DFT results

Compound & Functional & Volume [Å³/atom] \\
\hline
antiperovskite Ni3InN & r²SCAN & 11.3 \\